* Hf2Ta3Si4 in P2_1/c, no. 14, neutral vacancy on the silicon sublattice (next to 4 Hf, 1 Si and 4 Ta), 36-atom simulation cell, with respect to the elemental phases: r2SCAN meta-GGA formation enthalpy 2.58 eV